Calculated properties

When HfZr₂S₂Se₄ (space group P3m1, trigonal) ((0001) plane strained biaxially by +1.5%, remaining dimensions unchanged) is calculated with DFT (LDA), the theoretical band gap is 0.42 eV.

We ran DFT-PBEsol on SrCaZnS3 (space group C2/c) and found that its average electron effective mass is 0.26 m_0.

We ran PET-MAD-S 1.6 (machine-learned potential) on TiTaZnC (space group R3m) and found that its bulk elastic modulus is 146 GPa.

We ran DFT (r2SCAN) on MgBeGe₂P₄ (space group I4̄, tetragonal) (under biaxial strain of -3.6% in the (001) plane) and found that its lattice strain Δd/d0 of the (001) planes is 3.148 %.

When ordered Ti₀.₅Zr₀.₅Cu (space group P4mm, tetragonal) is calculated with r2SCAN+SOC, the V/N is 15.7 Å³/atom.

When Au2Ag2Al (space group I4/mmm) is calculated with PET-MAD-S 1.6 (machine-learned potential), the C44 is 45.23 GPa and the Voigt-Reuss-Hill Poisson ratio ν_VRH is 0.391.

When caesium hexafluoroosmate(V) (space group R3̄, rhombohedral) (under uniaxial strain of +3% in the [11̄00] direction, other dimensions fixed) is calculated with DFT-PBEsol, the minimum optical phonon frequency ω_min at the Γ point (imaginary modes negative) is 17.88 1/cm.

When AgAlSe2 (space group R-3m) is calculated with rMS-RPBEl, the ΔEf is -0.45 eV atom⁻¹.

When ScGaAu₂O₆ (space group P2/m, monoclinic) is calculated with HISS+SOC, the theoretical band gap is 3.50 eV.

We ran hybrid DFT (HSE06) on Mo₂RhCo (space group Pmmm, orthorhombic) (remark: without LO-TO splitting) and found that its highest-frequency Γ mode without LO–TO splitting is 255 1/cm.

When MgZn4S4Te (space group R3m) is calculated with DFT-PBEsol, the theoretical smallest direct gap is 0.307 eV.

When InAu2Bi (space group Pm) (at 8 GPa) is calculated with PET-OMat-S (machine-learned potential) (remark: doubtful: it relaxed to a cell whose proportions differ from the given one's by over 8%), the V/N is 21.5 Å³/atom.

When Sr₂TeBr₂ (space group R3̄m, rhombohedral) (under uniaxial strain of +2.25% in the [0001] direction, other dimensions fixed) is calculated with HSE06+BSE, the binding energy of the lowest Q = 0 exciton is 0.456 eV, the excitation energy of the lowest-lying bright excitonic state is 3.474 eV and the BSE refractive index at 589 nm is 2.193.

We ran MS2 on Hf₂PtNiGe₂ (space group P4̄m2, tetragonal) and found that its theoretical band gap is 0.27 eV.

When Sc₂O₂IBr (space group C2/m, monoclinic) is calculated with N12 (remark: doubtful: it includes the strain energy of another functional's geometry), the mixing energy relative to ScOI and ScOBr in the C2/m structure is 13.63 meV per atom.

When hafnium digermanide (space group Fddd, orthorhombic) is calculated with DFT-PBEsol, the N(E) within ~0.2 eV of EF is 0.339 states/eV per atom, the isotropically averaged Drude plasma energy is 5.820 eV and the direction-averaged ρλ is 12.48 10⁻¹⁶ Ω m².